DFT results

* Co₅O₈ [Cmc2₁, No. 36]: r²SCAN+U bulk modulus 198 GPa
* TlCoMn3O8 [R3m]: r²SCAN+rVV10 bulk modulus 65 GPa